At the r2SCAN+D3(BJ) level, Zr3Se2S4 [P-1, triclinic] (biaxial ε_∥ = -0.5%, (001) plane) shows an average volume per atom of 24 Å³ per atom.
According to PBE, Hf3SnO8 [I-42m] has a harmonic mean of the directional hole effective masses of 1.538 m_0.